Computed values

When an interstitial molybdenum atom in GaN (Q = +3, S = 3/2, point group ~Cs) is calculated with DFT-HSE06, the combined contribution of all gallium atoms to the net spin magnetisation is 0.18 electrons, the combined contribution of all molybdenum atoms to the net spin magnetisation is 2.12 electrons and the combined contribution of all nitrogen atoms to the net spin magnetisation is 0.70 electrons.